First-principles data

formula	space group	case	theory	remark	result
rhombohedral Ga3Al2P3As2	R3m, no. 160	-	PET-OMAD-S (machine-learned potential)	-	G_VRH 41.18 GPa; isotropic Young's modulus in the Voigt–Reuss–Hill (VRH) scheme 104.3 GPa; stiffness matrix element C11 137.5 GPa; stiffness matrix element C12 47.49 GPa; stiffness matrix element C13 37.85 GPa; stiffness matrix element C33 146.9 GPa
monoclinic HfPtS2Se2	Cm, no. 8	in the HfSnS2Se2 lattice	rVV10	-	G_VRH 13.66 GPa; isotropic Young's modulus in the Voigt–Reuss–Hill (VRH) scheme 31.90 GPa; Poisson's ratio (Hill) 0.168
hexagonal nickel nitride (Ni3N)	P6322, no. 182	-	MACE-MPA-0 (machine-learned potential)	-	G_VRH 63.84 GPa; isotropic Young's modulus in the Voigt–Reuss–Hill (VRH) scheme 173.1 GPa; stiffness matrix element C11 282.1 GPa; stiffness matrix element C12 158.9 GPa; stiffness matrix element C13 152.9 GPa; stiffness matrix element C33 304.4 GPa
tetragonal lead(IV) sulfide (PbS2)	P42/nmc, no. 137	-	r2SCAN+D3(BJ)	doubtful: it relaxed to a cell whose proportions differ from the given one's by over 8%	G_VRH 11.29 GPa; isotropic Young's modulus in the Voigt–Reuss–Hill (VRH) scheme 30.16 GPa; stiffness matrix element C11 75.31 GPa; stiffness matrix element C12 18.67 GPa; stiffness matrix element C13 26.91 GPa; stiffness matrix element C33 25.68 GPa
rhombohedral Hg4ZnSe2Te3	R3m, no. 160	-	Stillinger-Weber (force field)	-	G_VRH 16.56 GPa; isotropic Young's modulus in the Voigt–Reuss–Hill (VRH) scheme 44.54 GPa; stiffness matrix element C11 69.62 GPa; stiffness matrix element C12 36.57 GPa; stiffness matrix element C13 35.25 GPa; stiffness matrix element C33 79.02 GPa
tetragonal Ca3AsBrCl2	P4/mmm, no. 123	in the Ca3PBrCl2 lattice	BLYP	-	G_VRH 24.36 GPa; isotropic Young's modulus in the Voigt–Reuss–Hill (VRH) scheme 60.41 GPa; stiffness matrix element C11 83.33 GPa; stiffness matrix element C12 14.33 GPa; stiffness matrix element C13 15.20 GPa
CsErCdSe3	Cmcm	-	PET-OMat-S (machine-learned potential)	-	G_VRH 12.89 GPa; isotropic Young's modulus in the Voigt–Reuss–Hill (VRH) scheme 32.27 GPa; Poisson's ratio (Hill) 0.252; polycrystalline longitudinal sound velocity 2.655 km s⁻¹; transverse sound velocity vt of the polycrystalline aggregate 1.528 km s⁻¹; Debye temperature from elastic constants 158.2 K
Al8N7As	Fmm2	-	r2SCAN meta-GGA	-	G_VRH 109.2 GPa; isotropic Young's modulus in the Voigt–Reuss–Hill (VRH) scheme 272.6 GPa; Poisson's ratio (Hill) 0.248; Vickers hardness HV from an empirical formula 16.49 GPa; polycrystalline longitudinal sound velocity 9.658 km s⁻¹
monoclinic manganese titanium sulfide Mn2TiS4	Cm, no. 8	-	PET-OMat-S (machine-learned potential)	-	G_VRH 47.52 GPa; isotropic Young's modulus in the Voigt–Reuss–Hill (VRH) scheme 103.7 GPa; Poisson's ratio (Hill) 0.091; polycrystalline longitudinal sound velocity 4.945 km s⁻¹; transverse sound velocity vt of the polycrystalline aggregate 3.317 km s⁻¹; Debye temperature from elastic constants 430.7 K
tetragonal Ir3PtCu2 intermetallic	P4mm, no. 99	-	SevenNet-l3i5 (machine-learned potential)	-	G_VRH 59.61 GPa; isotropic Young's modulus in the Voigt–Reuss–Hill (VRH) scheme 160.7 GPa; stiffness matrix element C11 303.8 GPa; stiffness matrix element C12 122.4 GPa; stiffness matrix element C13 158.2 GPa; stiffness matrix element C33 170.7 GPa
trigonal Nb3Ta2Mo4 intermetallic	P-3m1, no. 164	-	r2SCAN meta-GGA	-	G_VRH 69.71 GPa; isotropic Young's modulus in the Voigt–Reuss–Hill (VRH) scheme 189.4 GPa; stiffness matrix element C11 304.1 GPa; stiffness matrix element C12 181.6 GPa; stiffness matrix element C13 180.4 GPa; stiffness matrix element C33 314.7 GPa
rhombohedral cesium lutetium scandium telluride Cs2LuScTe4	R-3m, no. 166	-	r2SCAN meta-GGA	-	G_VRH 18.63 GPa; isotropic Young's modulus in the Voigt–Reuss–Hill (VRH) scheme 46.52 GPa; stiffness matrix element C11 55.38 GPa; stiffness matrix element C12 15.74 GPa; stiffness matrix element C13 18.83 GPa